Calculations on the etch step *NH + HCl(g) → Cl (on 1 Ga) + *NH-H (HCl splitting its H-Cl bond) on GaN(10-10) with each surface Ga terminated by one F and each surface N by one H (computational cell spanning 0.99 nm² in the surface plane) with r²SCAN+rVV10 (remark: charges from the smooth valence density) yield a Bader charge QB (reacting Ga, TS) of 1.76 e, a Bader charge QB (reacting N, TS) of -1.57 e, a Bader charge QB (reacting Cl, TS) of -0.54 e and a Bader charge QB (reacting H, TS) of 0.45 e.
Calculations on the reaction SiH4(g) → SiH3* + H* (dissociative adsorption; SiH3 goes to the As atom and H to the Ga atom) at two bonded surface atoms (bare Ga and bare As) on clean GaAs(111)A-2×2 (1.66 nm² cell) with r²SCAN+rVV10 yield a net charge of the reacting Ga atom from Bader analysis of the transition state of 0.78 e, a net charge of the reacting As atom from Bader analysis of the transition state of -0.87 e, a net charge of the reacting Si atom from Bader analysis of the transition state of 2.37 e and a net charge of the reacting H atom from Bader analysis of the transition state of -0.44 e.
Calculations on the ligand transfer F* + BCl3 → Cl* + BFCl2, which hands Cl to a top Ga atom (originally bonded to 5 F) on 5-coordinated surface site of GaF3 (01-12) (simulation cell with a 2.01 nm² cross-section parallel to the surface) with r²SCAN+rVV10 (remark: the saddle may be that of another motion) yield a Bader charge of the reacting Ga atom in the activated complex of 2.12 e, a Bader charge of the reacting F atom in the activated complex of -0.85 e, a Bader charge of the reacting B atom in the activated complex of 2.26 e and a Bader charge of the reacting Cl atom in the activated complex of -0.59 e.